First-principles data

- La4BiPTe2 (P2/m): r2SCAN+rVV10 Drude plasma frequency 3.05 eV, Fermi-surface rms average of v_F 5.01 ×10⁵ m/s, product of resistivity and mean free path 27.9 ×10⁻¹⁶ Ω m², minimum unscreened plasma frequency 2.82 eV, largest principal value of ω_p 3.17 eV, resistivity–mean free path product along the best axis 26.2 ×10⁻¹⁶ Ω m²
- Ga4 La1 Rh1 Ru2 (No. 166): DFT (r2SCAN) ⟨V_Bader⟩(La) 23.2 Å^3, ⟨V_Bader⟩(Ru) 20.2 Å^3, ⟨V_Bader⟩(Rh) 16.0 Å^3, ⟨V_Bader⟩(Ga) 14.7 Å^3
- Al2 Pd1 Pt1 (No. 225): DFT (r2SCAN) Pd 4d projected DOS at the Fermi level (states/eV per Pd atom) 0.22, Pt 5d projected DOS at the Fermi level (states/eV per Pt atom) 0.23, Al 3p projected DOS at the Fermi level (states/eV per Al atom) 0.26
- KCaCd2F8 (Pmmm): DFT (r2SCAN) electron effective mass m_n* (density of states) 2.7 m₀, N_c at 300 K 1.1e+20 cm^-3, energy offset of the next same-spin conduction band 4.68 eV, separation between the spin-up and spin-down conduction band minima 4.01 eV, hole effective mass 5.1 m₀, density of states effective mass of holes 8.0 m₀
- Mn1 Pd4 Zn5 (No. 123): DFT (r2SCAN) largest sphere-integrated spin magnetic moment 3.90 Bohr magnetons
- Cu3 La1 Y2 (No. 123): DFT (r2SCAN) σ_abs/V for a small spherical nanoparticle in water at λ = 400–700 nm 25 μm²/μm³, σ_abs/V for a small spherical nanoparticle in water at λ = 700–1350 nm 6.9 μm²/μm³
- Ge1 P1 Pt6 Sr2 (No. 59): DFT (r2SCAN) ΔE_f -0.84 eV atom⁻¹
- Pt3 Y3 Zn1 (No. 63): DFT (r2SCAN) absorptive part of the interband relative permittivity at 3 eV 8.1, absorptive part of the interband relative permittivity at 5 eV 7.7
- La4 P2 Sn1 (No. 122): r2SCAN+rVV10 ⟨V_Bader⟩(La) 24.5 Å^3, ⟨V_Bader⟩(Sn) 39.4 Å^3, ⟨V_Bader⟩(P) 31.4 Å^3
- Hf1 Sc3 Zr4 (No. 25): DFT (r2SCAN) distance between the nearest scandium and hafnium atoms 2.91 angstrom, closest Sc–Sc contact distance 2.93 angstrom, distance between the nearest hafnium and zirconium atoms 2.97 angstrom, distance between the nearest scandium and zirconium atoms 3.05 angstrom
- K2MgP2S6 (P21/c): r2SCAN+rVV10 VB1–VB2 splitting 0.06 eV
- Dy2ReO5 (I4/m): DFT (r2SCAN) VB1–VB2 splitting 0.00 eV
- Ni3 O1 Pt1 (No. 221): DFT (r2SCAN) ΔE_f -0.27 eV atom⁻¹
- SrCaOTe (P4/nmm): DFT (r2SCAN) absolute value of the nuclear quadrupole coupling constant of calcium 5.76 MHz, frequency of the uppermost Ca NQR line 1.23 MHz, EFG tensor eigenvalue V_zz for O -1.80 ×10²¹ V/m², asymmetry parameter of the electric field gradient at O 0.00, absolute value of the nuclear quadrupole coupling constant of oxygen 1.11 MHz, frequency of the uppermost O NQR line 0.334 MHz
- B1 Ni2 (No. 12): DFT (r2SCAN) σ_abs/V for a small spherical nanoparticle in water at λ = 400–700 nm 17 μm²/μm³, σ_abs/V for a small spherical nanoparticle in water at λ = 700–1350 nm 5.4 μm²/μm³
- Au1 Co4 Ti1 (No. 216): DFT (r2SCAN) closest Co–Co contact distance 2.36 angstrom, distance between the nearest cobalt and gold atoms 2.79 angstrom, distance between the nearest titanium and cobalt atoms 2.79 angstrom
- Cl1 Te2 Tl5 (No. 140): r2SCAN+rVV10 ΔE_f -0.55 eV atom⁻¹ [expt.: formation enthalpy = -377.1 kJ/mol (298 K, EMF)]
- Ag3 Al1 Ge4 Sr2 (No. 115): DFT (r2SCAN) ⟨V_Bader⟩(Sr) 19.0 Å^3, ⟨V_Bader⟩(Ag) 22.1 Å^3, ⟨V_Bader⟩(Al) 11.3 Å^3, ⟨V_Bader⟩(Ge) 24.6 Å^3
- Na2 Ra1 S4 Sn1 (No. 121): r2SCAN+rVV10 Sn 5s orbital occupancy per atom 1.1, mean energy of the filled tin 5s states measured from the valence band edge -7.69 eV, Sn 5p orbital occupancy per atom 2.0, S 3p orbital occupancy per atom 5.0, mean energy of the filled sulfur 3p states measured from the valence band edge -1.24 eV
- Br7 Tl3 Zr1 (No. 8): r2SCAN+rVV10 V/N 35.5 A^3/atom
- Ag1 Tc2 Ti3 (No. 123): DFT (r2SCAN) real part of the dielectric constant at a wavelength of 633 nm 11, imaginary dielectric function ε_2(633 nm) 25
- HfNb2As (Cmcm): DFT (r2SCAN) EFG tensor eigenvalue V_zz for Hf 11.9 ×10²¹ V/m², asymmetry parameter of the electric field gradient at Hf 0.65, absolute value of the nuclear quadrupole coupling constant of hafnium 972 MHz, frequency of the uppermost Hf NQR line 199 MHz, EFG tensor eigenvalue V_zz for Nb -5.55 ×10²¹ V/m², asymmetry parameter of the electric field gradient at Nb 0.47
- Au5 Cu1 (No. 123): DFT (r2SCAN) color coordinate L* 82, a* 8, b* coordinate in CIELAB colour space 14, C* (CIELAB color) 16
- Sr2Pd3AgGa4 (P-4m2): DFT (r2SCAN) unscreened plasma energy of the conduction electrons 4.97 eV, lowest unscreened intraband plasma energy over electric-field directions 3.98 eV, lowest plasmon energy 11.23 eV, plasmonic FOM (−Re ε/Im ε) at 633 nm 1.3, solar absorptance α_s (opaque) 27 %, visible light transmission (VLT) through a 10 nm film 38 %
- K2 Li2 Pa1 S4 (No. 12): DFT (r2SCAN) ΔE_f -1.71 eV atom⁻¹
- C2 Ge1 Zn1 Zr4 (No. 187): DFT (r2SCAN) absorptive part of the interband relative permittivity at 3 eV 11, absorptive part of the interband relative permittivity at 5 eV 7.8
- Eu2ScSbO6 (Fm-3m): r2SCAN shifted to the HSE06 gap long-wavelength refractive index 2.00, optical permittivity ε_opt 4.01, refractive index n (λ = 589 nm) 2.06, ν_d 20, direct optical absorption onset E_onset at 1 μm⁻¹ 3.31 eV, calculated E_onset − E_g 0.34 eV
- Sr2Au3In4Bi (P-4m2): DFT (r2SCAN) σ_abs/V for a small spherical nanoparticle in water at λ = 400–700 nm 18 μm²/μm³, σ_abs/V for a small spherical nanoparticle in water at λ = 700–1350 nm 5.1 μm²/μm³
- Mg1 S4 Y2 (No. 36): DFT (r2SCAN) calculated minimum direct band gap 2.15 eV
- Ir1 Ru5 Zr6 (No. 71): DFT (r2SCAN) ΔE_f -0.74 eV atom⁻¹
- Pd1 Pt14 Sb1 (No. 65): DFT (r2SCAN) calculated energy band gap 0.00 eV
- Rh2In5 (C2/m): DFT (r2SCAN) unscreened plasma energy of the conduction electrons 4.07 eV, lowest unscreened intraband plasma energy over electric-field directions 3.13 eV, lowest plasmon energy 12.68 eV, plasmonic FOM (−Re ε/Im ε) at 633 nm 0.12, solar absorptance α_s (opaque) 41 %, visible light transmission (VLT) through a 10 nm film 24 %